## ScMo2AlIn3 in Cmmm, Cmmm order with 50% unlike pairs
r2SCAN+D3(BJ) results
electronic DOS in a window of about ±0.4 eV centered on the Fermi energy: 0.531 states/eV per atom

## RbMgBiCl6 in P312
PBEsol results
ΔE_f: -1.57 eV per atom

## Ag2Cu2CrTe4 in C2/m
r2SCAN results
magnetic moment: 0.32 μ_B/atom

## MgPbSnTe3 in #156
PBEsol results
ΔE_f: -0.48 eV per atom

## LaFeCuAl5 in Imm2
SCAN results
remark: doubtful: it includes the strain energy of another functional's geometry
ΔE_f: -0.40 eV per atom

## Cu3AuAg2Zn8 in #6, at 10 GPa
PBEsol results
remark: doubtful: the cell's symmetry or starting geometry may have kept it from a lower structure
electronic DOS in a window of about ±0.4 eV centered on the Fermi energy: 0.217 states/eV per atom

## Ni7SnAl4 in P-3m1
PBEsol results
bulk modulus B: 165 GPa

## B2 VRu in #221, +2.4% [111] uniaxial strain, lateral dimensions fixed
mBEEF results
electronic DOS in a window of about ±0.2 eV centered on the Fermi energy: 1.626 states/eV per atom
mean Fermi velocity ⟨v_F⟩: 3.164 10⁵ m/s
strain energy per atom: 8.618 meV atom⁻¹
σ (uniaxial, tension positive): 7.973 GPa

## Mg2ZnHg3O6 in #12
MACE-MPA-0 (machine-learned potential) results
shear modulus (VRH average): 27.83 GPa
VRH Young's modulus: 75.59 GPa
Poisson's ratio (Voigt–Reuss–Hill average): 0.358
longitudinal wave velocity of the polycrystalline aggregate: 3.976 km/s
shear sound speed (polycrystalline): 1.869 km/s
elastic Debye temperature θ_D: 259.3 K

## AgCuInGaSe4 in I-4
r2SCAN0 results
calculated E_gap: 1.92 eV

## BaLuCuCoO5 in #99
r2SCAN results
cell volume per atom: 12.5 Å3/atom

## ordered NiCoSi0.75Ge0.25 in #6
PBEsol results
cell volume per atom: 10.6 Å3/atom

## delta-hafnium mononitride
vdW-DF results
remark: without LO-TO splitting
maximum zone-center phonon frequency (no LO-TO splitting): 464 cm^-1

## Cd2Pb3S3Se2 in Imm2, on the lattice of Cd2Hg3S3Se2
HSE06 results
calculated E_gap: 0.98 eV

## 9R lithium metal
MEAM (force field) results
shear modulus (VRH average): 5.41 GPa
VRH Young's modulus: 14.33 GPa
Poisson's ratio (Voigt–Reuss–Hill average): 0.323
longitudinal wave velocity of the polycrystalline aggregate: 6.182 km/s
shear sound speed (polycrystalline): 3.160 km/s
elastic Debye temperature θ_D: 380.5 K
experiment: Li (Im-3m): shear modulus 4.22 GPa, longitudinal speed of sound 6.033 km/s, transverse speed of sound 2820 m/s (at 12 MHz), Debye temperature 335 K (referred to 0 K); Li (cubic, Im-3m): Poisson's ratio 0.3734 (298 K); Li (phase not stated): Young's modulus 11.5 GPa (83 K, low reliability)

## C10H6Cl2N2S2 in #2, at 3 GPa
LDA results
harmonic average of the effective mass of holes over crystal directions: 4.427 m0

## ordered Mg0.4Cd0.6Te in #119
r2SCAN results
cell volume per atom: 34.7 Å3/atom

## NiAuAgIn2 in #156, ε_[11-20] = -3%, uniaxial
HSE06 results
calculated E_gap: 0.00 eV

## Y3Co2Sn3 in C2/m
r2SCAN results
ΔE_f: -0.49 eV per atom

## ordered LiAl0.5Ga0.5Se2 in #82
PBEsol results
C13: 34.62 GPa
C33: 52.23 GPa
C44: 26.44 GPa
median optical excitation energy: 5.627 eV
Poisson's ratio (Voigt–Reuss–Hill average): 0.311
longitudinal wave velocity of the polycrystalline aggregate: 3.997 km/s

## Cs2TlGaCl6 in #123, in the unit cell of Cs2TlInCl6
r2SCAN results
electronic DOS in a window of about ±0.2 eV centered on the Fermi energy: 0.164 states/eV per atom

## In2SnO in #194
LDA results
electronic DOS in a window of about ±0.2 eV centered on the Fermi energy: 0.349 states/eV per atom

## Ru2NiSn in P4/mmm
r2SCAN results
density ρ: 11.03 g/cm^3
nearest-neighbor distance averaged over all atoms: 2.648 Å
lattice constant a: 4.272 Å
lattice parameter c: 3.131 Å
average distance from the Ru site to its 12 nearest neighbors: 2.773 Å

## Mo2NbVSe8 in #25
rVV10 results
magnetic moment: 0.05 μ_B/atom

## ordered AlAs0.4Sb0.6 in #160
r2SCAN+D3(BJ) results
remark: doubtful: it includes the strain energy of another functional's geometry
ΔE_f: -0.33 eV per atom

## CoRh2Se2S2 in Imma
PBEsol results
ΔE_f: -0.46 eV per atom

## LaRuGeSi in #11
HSE06 results
remark: without LO-TO splitting
maximum zone-center phonon frequency (no LO-TO splitting): 410 cm^-1

## Na2TlPO4 in I-42m
BLYP results
effective mass of electrons: 0.68 m0

## ordered Hg0.4Zn0.6S in #160
HSE06 results
ΔE_f: -0.62 eV per atom

## CaV2O6 (calcium metavanadate) in #12
vdW-DF2 results
calculated direct gap E_g,dir: 2.781 eV

## Hf3NiC in #63
PET-OMAD-S (machine-learned potential) results
cell volume per atom: 15.7 Å3/atom

## SrMgCoGa2 in #123, AFM stacking of FM (100) layers
PBEsol results
magnetic moment: 0.00 μ_B/atom